Calculated properties

According to rev-vdW-DF2, an ordered monolayer of the carboxylic acid C7HF5O2 (R-COOH → RCOO* + ½ H2, R = pentafluorophenyl) on clean W(110) (molecular coverage 2.83 nm⁻², 1 per periodic cell) (remark: this kind of calculation missed its lab check; such tilts were far too large; a carboxylate has bent over, and binds through its carbon too) has an off-normal tilt of the molecular chains of 46 degrees.

At the r2SCAN level, an In atom (bonded to 6 O; 3.62 Å from the defect) (the higher in coupling of 2 such) at an O vacancy (charge 0; the missing O was bonded to 2 In and 1 Ga; nearest metals In at 1.7 Å, In at 1.9 Å, Ga at 2.6 Å, Ga at 3.1 Å and Ga at 3.4 Å) in amorphous multicomponent oxide with In, Ga and Zn cations in a mole ratio of 3:2:1 (remark: such values missed their lab check, which had only other elements; a learned potential made the glass) shows a ¹¹⁵In quadrupolar coupling constant C_Q of -208 MHz and an EFG tensor asymmetry of 0.29.

According to PBEsol on HSE06 geometries, molybdenum replacing indium in bixbyite indium oxide (Ia3̄) (charge +2, spin 1/2, on the In site with 6 O at a mean 2.19 Å, about C2 symmetry, nucleus: In with 6 O at 2.10 to 2.44 Å, 3.44 Å from the atom with the most spin, mean of 2 alike) (remark: the isotropic part lacks core polarization) has a Fermi contact hyperfine parameter a of ¹¹⁵In of 57.2 MHz and an anisotropic ¹¹⁵In hyperfine interaction constant b (A∥ = a + 2b) of 0.47 MHz.

According to HSE06, H_i near the interface of Al₀.₅Ga₀.₅N grown pseudomorphically on GaN(0001) (0.1 Å into the Al0.5Ga0.5N from interface 2, the N face, (000-1), of GaN against Al0.5Ga0.5N, bonded to 1 Ga + 1 N at charge +1, bonded to 2 Al + 1 Ga at charge -1) (remark: one site in one model; a metastable level; this method missed its lab check) has a vertical transition level relative to the valence band maximum of GaN, q = 0 → -1 of 2.99 eV, an E_relax after vertical transition (0 → -1) of 1.22 eV, a vertical transition level relative to the valence band maximum of GaN, q = -1 → 0 of 0.73 eV, an E_relax after vertical transition (-1 → 0) of 1.04 eV and a ΔQ (0/-1) of 1.8 amu^½ Å.

At the r2SCAN on HSE06 geometries level, substitutional cadmium in germanium-I (at the measured lattice, charge 0, spin 1, about C3v symmetry, nucleus: Ge with 4 Ge at 2.45 to 2.46 Å, 3.94 Å from the atom with the most spin, mean of 6 alike) (remark: probably depends on the cell's size; sensitive to the k-mesh; the isotropic part lacks core polarization) shows an isotropic ⁷³Ge hyperfine constant of -1.97 MHz and a uniaxial part (A∥ − A_iso)/2 of the Ge-73 hyperfine tensor of -1.01 MHz.

According to optB88-vdW on rev-vdW-DF2 geometries, an ordered monolayer of C6H6O (R-OH → RO* + ½ H2, R = phenyl) on clean Ir(111) (remark: this kind of calculation missed its lab check; at one density or more, a ring has leant over, and binds through its carbons) has a grafting density σ with minimum energy per molecule (σ = 3.93, 4.49 or 5.24) of 3.93 molecules/nm².

At the r2SCAN+rVV10 on rev-vdW-DF2 geometries level, an ordered monolayer of the phosphonic acid C10H6F17O3P (R-PO(OH)2 → RPO3* + H2, R = 1H,1H,2H,2H-perfluorodecyl) on clean Al(111) (molecular coverage 2.42 nm⁻², 1 per periodic cell) (remark: not checked against measurements) shows a bare-surface work function Φ_0 of 4.16 eV.

At the HISS level, H_i defect in amorphous In-Ga-Zn oxide, cation ratio In:Ga:Zn = 1:1:2 (remark: a learned potential made the glass; not checked against measurements) shows an inter-sample SD of the (+1/-1) defect transition level from each charge state's minimum-energy site (non-hydride configurations excluded at q = -1) of 0.15 eV.

At the ωB97M-V//r2SCAN+rVV10 level, the ligand transfer O* + BF3 → O-BF2* + F*, which hands F to a top Hf atom (originally bonded to 5 O) on clean surface of amorphous HfO₂ (surface unit cell of 1.19 nm²) (remark: not checked against measurements; a ligand has nearly transferred in the adsorbed state; one patch of a glass that a learned potential made) shows an energy of adsorption before the reaction step (negative if bound) of -2.44 eV.

At the vdW-DF2 level, hexafluoroacetylacetone (enol form) adsorbed on clean Pd(111) (non-dissociative adsorption, θ = 0.95 nm⁻²) (remark: the same calculation in r2SCAN+rVV10 missed its lab check) shows a ΔE_ads (negative means binding) of -0.43 eV.

According to r2SCAN, an O atom (bonded to 2 In and 2 Zn; 2.55 Å from the defect) (the lower in shift of 2 such) at an O vacancy with one H 3.0 Å away (charge -1; as H on metal; the missing O was bonded to 1 Ga and 2 Zn; the metals nearest to the vacant site are Ga at 1.6 Å, Zn at 1.7 Å, Zn at 2.0 Å, Zn at 3.0 Å and Zn at 3.2 Å) in amorphous multicomponent oxide with In, Ga and Zn cations in a mole ratio of 5:1:3 (remark: not checked against measurements; a learned potential made the glass; it may ionize in a larger cell; metals trap two of the electrons, and in HSE06 such forms are almost never as stable as charge +1; without the cell's charged background, about 0.2 eV higher per unit of positive charge; with the core hole its sign may differ) has an O 1s XPS binding energy shift (initial-state approximation) referenced to the mean of all O sites in the defect-free film of -0.31 eV and a defect-induced initial-state shift in the O 1s binding energy of the same atom of -0.12 eV.

At the TASK on r2SCAN geometries level, the F-43m CdTe host with phosphorus incorporated at 3.12% of the tellurium lattice positions (4.5×10²⁰ cm⁻³) (regular array of uncharged dopant atoms, r2SCAN+rVV10-optimized cell of the undoped host, spin-orbit effects omitted) (remark: the same calculation in HSE06 missed its lab check) shows a calculated change in E_g with doping (host-like valence edge to host-like conduction edge) of -0.031 eV.

At the harmonic transition-state theory on rev-vdW-DF2 level, the reaction Mo((CH3)3CN)Cl2* → Mo((CH3)3CN)Cl* + Cl* on Mo(110) (remark: this method missed its lab check on barriers; a bond is so stretched that an adsorbate may be little more than its pieces; no saddle, as the path falls straight to the products) shows a log10 of the forward rate constant in s⁻¹ at 200 °C of 13.0, a log10 of the forward rate constant in s⁻¹ at 300 °C of 13.1 and a log10 of the forward rate constant in s⁻¹ at 400 °C of 13.1.

According to harmonic transition-state theory on RPBE//rev-vdW-DF2, the reaction Si3H8* → SiH3SiHSiH3* + H* on Si-terminated Mo3Si(110) precovered with 8.9 Cl per nm² (1.35 nm² cell) (remark: the saddle has no imaginary mode on a rigid slab; the layer rearranges into a higher form than its reference, and a lower one may exist; the barrier may be too low, as DFT didn't follow the whole path; the saddle is mainly another motion than the bond's breaking) has a log10 of the probability of reaction per impinging gas molecule at 300 °C, provided the layer does not block it of -41.3.

According to CCSD(T)//ωB97X-D3(BJ), the gas-phase dissociative electron attachment e⁻ + VHEt3 → VEt3⁻ (rearranged) + H (remark: not checked against measurements; some of this molecule's thresholds have a large triples correction) has a thermochemical threshold at 0 K of 1.49 eV.

According to transition-state theory on rev-vdW-DF2//r2SCAN+rVV10, the etch step *GeCl2 + HCl(g) → *GeCl2-Cl + H (on 1 O) (HCl splitting its H-Cl bond; once the site has reacted with 2 HCl) on clean rutile GeO₂(110) surface (1.07 nm² supercell) (remark: not checked against measurements; sensitive to the slab's thickness) has a log10 of the elementary-step rate per free surface site in s⁻¹ from the gas at p = 1 Torr and T = 25 °C of -7.0, a log10 of the elementary-step rate per free surface site in s⁻¹ from the gas at p = 1 Torr and T = 250 °C of -3.0, a log10 of the elementary-step rate per free surface site in s⁻¹ from the gas at p = 1 Torr and T = 600 °C of -0.8, a log₁₀ of the surface reaction rate constant k (s⁻¹) from the adsorbed state at 25 °C of -4.7, a log₁₀ of the surface reaction rate constant k (s⁻¹) from the adsorbed state at 250 °C of 2.4 and a log₁₀ of the surface reaction rate constant k (s⁻¹) from the adsorbed state at 600 °C of 6.1.

According to HSE06, palladium replacing titanium in rutile titanium dioxide (P4₂/mnm) (total magnetization (μB): 0 for q = 0, 1 for q = -1) (remark: depends on the cell's size; such barriers missed their lab check, and real ones can be far lower) has a Marcus barrier for conduction-band electron capture by the 0 charge state of 0.09 eV.

According to rev-vdW-DF2, the band of the scissor of NH2 bonded to N and Rh (one mode per cell) at the reacting site after the step N2H4 → NHNH2* + H* (N2H4 dissociates at a bond to H) on bare Rh(111) (1.0 nm² cell) (remark: such values missed their lab check in r2SCAN+rVV10; the product may have lower forms) has a harmonic frequency of 1540 cm^-1.

At the DD-r2SCAN level, the nitrogen-titanium pair (N_O–Ti_Zr) in monoclinic zirconia (ground-state configuration in each charge state) (remark: not checked against measurements) shows a min eig(P_ij), elastic dipole tensor, q = +3, E_F − E_VBM = 0 (positive for expansion) of -8.8 eV, an intermediate principal double-force moment of the defect (elastic dipole, positive = expansive), charge +3, Fermi level at the top of the valence band of -0.2 eV and a largest eigenvalue of the defect force-dipole tensor at charge +3, with the Fermi level at the valence band edge (positive when the defect expands the lattice) of 6.2 eV.

According to RPBE//rev-vdW-DF2, SiI₃OCH(CH₃)₂ adsorbed on the Si/Ti termination of Ti₅Si₃(0001) (remark: the same calculation in rev-vdW-DF2 missed its lab check on binding energies; the program warned about an electronic state; an adsorbate has partly split) has a harmonic-oscillator adsorption free energy at 10 Pa, 200 °C of 0.20 eV, a harmonic-oscillator adsorption free energy at 10 Pa, 300 °C of 0.50 eV and a harmonic-oscillator adsorption free energy at 10 Pa, 400 °C of 0.80 eV.

At the r2SCAN level, substitutional sodium on an nickel site in a-Ni₅₀Ta₅₀ (avg. over sites) (remark: not checked against measurements; a learned potential made the glass; only 1 site gave a value; sites were chosen for an easy hop of the host's atom) shows a solute–vacancy binding energy for an adjacent Ni vacancy (positive = attraction) of 0.00 eV.

According to r2SCAN+rVV10, rock salt ZnS with Ca on 50% of the cation sites (stress-free, one quasi-random Zn24Ca24S48 cell) has a volume per cation of 40.30 Å^3.

At the RPBE ΔSCF on r2SCAN+rVV10 geometries level, an O atom (in C3H7O; bonded to C, and to 3 Ta of the surface) of reacted iPrOH (split into C3H7O (on Ta) and H (on Ta)) on bare θ-TaN(0001), ending in Ta (at a coverage of 1.12/nm²) (remark: not checked against measurements; the surface is metastable, as it has a lower form; other products may be lower) shows a core-level O 1s binding-energy shift (relative to O bonded to H and C in gaseous iPrOH, after adding the adsorbate-free surface's work function) of -1.01 eV.

According to r2SCAN on HSE06 geometries, the germanium-lanthanum pair (Ge_Al–La_Al) in sapphire (alumina) (charge 0, spin 1/2, about C1 symmetry, nucleus: O with 3 Al at 1.87 to 2.00 Å and 1 Ge at 2.15 Å, 2.15 Å from the atom with the most spin) (remark: this charge is never the stable one; in a test radical the isotropic part was over 25% off the all-electron value) has a ¹⁷O hyperfine coupling (A_xx + A_yy + A_zz)/3 of -46.9 MHz and an anisotropic ¹⁷O hyperfine coupling constant b (A∥ = a + 2b) of -8.92 MHz.

At the HSE06 level, rhodium replacing lithium in ferroelectric lithium tantalate shows a Rh–O nearest-neighbour bond length for charge +5 of 1.88 Å, a Rh displacement from the ideal lattice site, charge state +5 of 0.28 Å, a Rh–O nearest-neighbour bond length for charge +4 of 1.86 Å, a Rh displacement from the ideal lattice site, charge state +4 of 0.28 Å, a Rh–O nearest-neighbour bond length for charge +3 of 1.94 Å and a Rh displacement from the ideal lattice site, charge state +3 of 0.28 Å.

According to LAK on r2SCAN geometries, an O atom (bonded to 2 Ga and 1 Zn at 1.83 to 2.07 Å) in amorphous In-Ga-Zn oxide (In:Ga:Zn = 1:3:6) (defect-free, quenched sample 6) (remark: such values missed their lab check; a learned potential made the glass) has a C_Q (e²qQ/h) of ¹⁷O of 5.46 MHz.

At the HSE06 on r2SCAN geometries level, an O atom (bonded to 2 In, 1 Ga and 1 Zn; 3.07 Å from the defect) at an O vacancy holding two H (charge +2; as one H on metal and a hydroxyl; the missing O was bonded to 3 In; nearest metals In at 2.1 Å, In at 2.1 Å, In at 2.2 Å, In at 3.0 Å and In at 3.5 Å) in amorphous multicomponent oxide with In, Ga and Zn cations in a mole ratio of 4:1:1 (remark: such values missed their lab check; a learned potential made the glass; the structure isn't a minimum in HSE06; the sign means little, as η is near 1) shows a C_Q (e²qQ/h) of ¹⁷O of 2.89 MHz.

According to rev-vdW-DF2, the elementary step CHCCH₂O* + * → CHCCHO* + H* on Co(0001) has a d(C–H) at the transition state for the bond being cleaved of 1.41 Å, a magnitude of the TS imaginary frequency with the slab atoms held fixed of 731 cm^-1, a net adsorbate charge at the transition state from Bader analysis of -1.17 e and a ZPE correction to E_a,fwd of -0.15 eV.

At the optB88-vdW on rev-vdW-DF2 geometries level, an ordered monolayer of the phosphonic acid C11H23O3P (R-PO(OH)2 → RPO3H* + ½ H2, R = undec-10-enyl) on clean Ta(110) (molecular coverage 5.21 nm⁻², 2 per periodic cell) (remark: this kind of calculation missed its lab check; such changes were mostly too negative; noisy by about 0.05 eV) shows a ΔWF upon coating of -2.31 eV.

According to ωB97M-V/C-PCM//B3LYP-D4, the aqueous cleavage of the Cd-Te bond of Cd(OH)(H2O)2-TeH (a cluster model of CdTe) by HBr (3 further explicit waters, etchant at 1 mol/L, its parts already together, a path on which the metal first binds the new group) (remark: this method missed its lab check; the change with temperature is unreliable; the metal has fewer neighbors than in many solids, so may react far more easily than its film; the metal may hold too few waters; ωB97M-V's barriers on metals are below measured ones) has a log10(k_Eyring/s⁻¹) per bond at 80 °C with 1 mol/L pre-associated etchant of 5.5.

At the rev-vdW-DF2 level, antiparallel bilayer MgCl₂ sliding from AbC AcB to AbC BaC stacking (site letters run upward through the stack, cations lowercase and anions uppercase) (remark: the same calculation in r2SCAN+rVV10 missed its lab check) shows a shear domain-wall width w from the Frenkel-Kontorova (FK) model of 3.65 nm.

According to TASK on r2SCAN+rVV10 geometries, ferroelectric orthorhombic (Pca2_1) Hf₀.₅Zr₀.₅O₂(111) sandwiched between short-circuited Ir(111) electrodes (6 cation planes thick, ordered alloy, fcc Ir strained to fit the film, abrupt single-domain model, polarization counted from cubic fluorite, with 1/2 O added and 1/2 H added for each outermost cation at its top interface, polarized away from the top interface) (remark: not checked against measurements) has a change in electron barrier height at the top interface relative to the stoichiometric interface of 0.52 eV.